Computed values

zinc-blende AlP (F-43m), Ge on Al's site, charge +1 / HSE06 / separation between the germanium atom and each of its 4 nearest phosphorus atoms: 2.35 angstrom / k$_{stretch}$(Ge–P) for the 4 nearest P atoms: 7.2 eV/Å²